Computed values

transition-state theory on HSE06-D3(BJ)//r2SCAN+rVV10 with a ωB97M-V cluster correction run on α-cristobalite SiO2(101) with 4.9 single silanols per nm², etch step (*O)3SiF + HF(g) + H2O(g) → (*O)2SiF2 + *OH + H2O(g) (HF breaking the Si-O back bond, with H2O as the proton's relay; biaxially strained by -2%), 1.57 nm² cell (remark: r2SCAN+rVV10 missed its lab check on barriers; the products lie above the transition state) finished: log10 of the rate constant of crossing the barrier in s⁻¹ (from the adsorbed state, 25 °C) = -11.5, log10 of the rate constant of crossing the barrier in s⁻¹ (from the adsorbed state, 250 °C) = -1.7, log10 of the rate constant of crossing the barrier in s⁻¹ (from the adsorbed state, 600 °C) = 3.5